{"formula": "TiAgCu4", "sg": "F-43m", "case": "neutral Ti vacancy, 24-atom cell", "xc": "optB86b-vdW", "density of electronic states g(E) within roughly 0.4 eV on either side of the Fermi level [states/eV per atom]": 0.619}
{"formula": "V3MnGa2C2", "sg": "P3m1", "xc": "r2SCAN+rVV10", "density of electronic states g(E) within roughly 0.4 eV on either side of the Fermi level [states/eV per atom]": 0.451, "spin polarisation in the vicinity of the Fermi level [%]": -18.56, "largest single-site spin moment (m_max) [Bohr magnetons]": 2.708}
{"formula": "Ca2Pt4SnSi3", "sg": "P-4m2", "xc": "PBEsol", "density of electronic states g(E) within roughly 0.4 eV on either side of the Fermi level [states/eV per atom]": 0.425}
{"formula": "HfCo5", "sg": "F-43m", "case": "Cu substituting for Co (16-fold site), 1 in 20", "xc": "LDA", "density of electronic states g(E) within roughly 0.4 eV on either side of the Fermi level [states/eV per atom]": 1.355, "spin polarisation in the vicinity of the Fermi level [%]": -64.17, "cell spin magnetic moment [Bohr magnetons]": 23.75, "largest single-site spin moment (m_max) [Bohr magnetons]": 1.635}